Formula, Space group, Case, Method, Remark, Result
Ba2LuBiO6, R-3, -, r2SCAN0, -, electronic contribution to the dielectric constant 3.94; lowest zone-centre optical mode frequency 18 cm⁻¹; maximum zone-center phonon frequency with LO-TO splitting 744 cm⁻¹
Co6Ge2B(102) slab, Amm2, -, r2SCAN, -, surface formation energy 1.70 J m-2
LuTiSbO6, P312, -, r2SCAN, -, K_0 170 GPa
Mo4O11, Pnma, -, HSE06, -, theoretical band-gap energy 0.00 eV
LaFeRhGe2, I-4m2, -, r2SCAN, -, net magnetization 0.00 μB/atom
kesterite Cu2ZnSiTe4, -, -, r2SCAN, -, formation energy -0.23 eV per atom
SmAuSn, P63mc, -, r2SCAN, 4f moments left out, net magnetization 0.00 μB/atom
Ba2MnO3, C2/c, -, "HSE06, on the structure from r2SCAN+U", -, electronic contribution to the dielectric constant 4.01
AuGeAs, C2, -, HSE06, -, theoretical band-gap energy 0.48 eV
MnVO4, Cmcm, temperature: 300, Boltzmann equation in the hybrid HSE06, -, "mean fractional phonon linewidth ⟨Γ/ω⟩ at room temperature from HSE06 1.9 %; proportion of lattice thermal conductivity due to interband phonon tunnelling at room temperature (Boltzmann transport, HSE06) 3.85 %"
LuSnSbO6, P312, -, phonons at Γ and the response to a field (r2SCAN), -, ε_static as supplied to AMSET 11.8; polar phonon effective energy ħω_eff 60 meV
Er4HgS2, Cmcm, -, r2SCAN, 4f moments left out, net magnetization 0.00 μB/atom
Cu3In2GaSe6, C2, -, r2SCAN, -, "largest eigenvalue of κ_lat (r2SCAN, phonon BTE, T = 300 K) 5.76 W/m-K"
KGe3As3, Pnma, (001) surface, r2SCAN+rVV10, -, surface formation energy 0.36 J m-2
Y3InSe6, R3, -, HSE06, -, theoretical band-gap energy 2.11 eV
GeSb3S6, R3, -, r2SCAN+rVV10, -, K_0 20 GPa
LiBO2 (lithium metaborate), I-42d, -, r2SCANh, -, static dielectric constant 7.5
Sr2Bi4Ti5O18, P1, -, HSE06, -, theoretical direct gap E_g^dir 3.88 eV; theoretical band gap including spin-orbit coupling 3.52 eV; ρ 6.93 g cm⁻³; energy above the convex hull of competing phases 4 meV/atom
SrMg3Ga2, C2/m, -, vdW-DF-cx, -, formation energy -0.29 eV per atom
Sr2Ca2Bi2O, I4/mmm, -, r2SCAN, -, formation energy -1.78 eV per atom
Na4SnO3, Cc, -, r2SCAN+rVV10, -, atomic volume 16.3 Å^3/atom
ZnInAsTe(112) slab, Pmm2, -, r2SCAN, -, surface formation energy 0.44 J m-2
Mg2MnF6, P42/mnm, -, HSE06, -, theoretical direct gap E_g^dir 5.75 eV
SrGe3, I4/mmm, -, r2SCAN, -, ρ 5.57 g cm⁻³; energy above the convex hull of competing phases 144 meV/atom; cohesive energy 3.64 eV per atom; total density of states (TDOS) at E_F 0.38 per eV per atom